Computed values

- Cu(001)/AlF3(01−12) (rhombohedral trifluoride type) stack: r2SCAN+rVV10 with HSE06 band edges electron barrier 1.97 eV
- WC(10-10)/Sc4C3(110) interface: r2SCAN+rVV10 (remark: this method failed a lab check: work of separation) work of separation 3.13 J/m²
- bilayer with InSe on top of Mo0.5W0.5S2: r2SCAN+rVV10 with HSE06 band edges electron barrier from the lower sheet into the upper -0.031 eV
- ZrSe3(001)/Li3As(0001): r2SCAN+rVV10 with HSE06 band edges valence offset (film less substrate) -0.30 eV, conduction offset (film less substrate) -0.43 eV
- monoclinic HfO2(10-1)/MgCN2(01-12): r2SCAN+rVV10 with HSE06 band edges valence offset (film less substrate) -0.68 eV, conduction offset (film less substrate) -0.04 eV
- Mg2Y on 4H-SiC(0001): r2SCAN with HSE06 band edges (remark: this method failed its lab check) electron barrier 2.08 eV, hole barrier 1.06 eV
- monolayer ZrSe3 on ZrTe2: r2SCAN+rVV10 with HSE06 band edges (remark: this method failed a lab check: a barrier's change between two contacts, against spectra) electron barrier 0.45 eV, hole barrier 0.774 eV
- LaCd(100)/MnAl(001) interface: r2SCAN+rVV10 work of separation 2.52 J/m², shortest distance across 2.78 Å, contact potential 0.07 eV
- Pd3Ir on amorphous HfO2: r2SCAN with HSE06 band edges (remark: a learned potential made the glass; doubtful) hole barrier 3.061 eV
- Ca4P2O(001)/TiO2(100) [P42/mnm]: r2SCAN+rVV10 with HSE06 band edges valence offset (film less substrate) 2.64 eV, conduction offset (film less substrate) 1.30 eV
- MgAg(111)/hexagonal CdS(10-10) Schottky contact: r2SCAN+rVV10 with HSE06 band edges (remark: this method failed a lab check: a barrier's change between two metals on one substrate) electron barrier 0.10 eV, hole barrier 2.09 eV
- interface between a-AlSmO3 and InAs: r2SCAN with hybrid band edges (remark: a learned potential made the glass; this method failed its lab check; 4f levels left out) electron barrier 3.504 eV, hole barrier 2.487 eV